DFT results

According to HSE06 + SOC, mobile holes (h⁺) in triclinic LiH₂C₅O₄ [P1̄, #2] (remark: The holes are so heavy that they may hop rather than move in bands, which the calculation assumes) has a Seebeck coefficient at 300 K (doping 1e+18 per cm³) of 739 μV/K, a Seebeck coefficient at 300 K (doping 1e+19 per cm³) of 540 μV/K, a Seebeck coefficient at 300 K (doping 1e+20 per cm³) of 342 μV/K and a Seebeck coefficient at 300 K (doping 1e+21 per cm³) of 142 μV/K.

According to DD-RSH-CAM, Sn on Sb's site in orthorhombic Sb2Se3 [Pnma] (site 4c at 0.03 0.25 0.24) (remark: further charges may be stable; The perfect crystal gains by a distortion that a defect or a carrier set off in another calculation, so it is probably unstable at 0 K, and these numbers are for the undistorted form) has a transition level above valence band (0/-1) of 0.36 eV and a transition level below conduction band (0/-1) of 0.61 eV.

According to r2SCAN+rVV10, C(110) [Fd3̄m] on top of TiPtGe(110) [F4̄3m] has a work of separation of 4.56 J/m² and an interface dipole of 1.57 eV.

According to r2SCAN + SOC, La2Ni15In2 [R-3m] has a magnetic anisotropy constant of 0.017 MJ/m³ and a magnetic anisotropy energy of 0.0019 meV per magnetic atom.

According to r2SCAN+rVV10, MgSiAs₂(101) [I4̄2d] on top of ZnSnP₂(101) [I4̄2d], lattice match 2 has an interface dipole of -0.30 eV.

At the r2SCAN meta-GGA level, orthorhombic Zr₃OsCu [Cmcm, #63] shows a field gradient Vzz (Os) of -5.47 ×10²¹ V/m², a field gradient's asymmetry (Os) of 0.70, a quadrupole coupling size (Os) of 114 MHz and a highest NQR line (Os) of 61.4 MHz.

According to r2SCAN meta-GGA, rhombohedral LaAu₂Al [R3̄m, #166] has a quadrupole coupling size (Au) of 156 MHz and a highest NQR line (Au) of 78.1 MHz.

According to r2SCAN + SOC, trigonal Ta₃MnGa₂C₂ [P3m1, #156] has an orbital moments (spins along c, Mn) of 0.052 μB.